Simulation summary

ZnZrHf₂ (P4mm, tetragonal) was studied in r²SCAN, where its average Bader volume per Hf atom equals 20.8 Å^3, its average Bader volume per Zr atom equals 19.8 Å^3 and its average Bader volume per Zn atom equals 20.6 Å^3.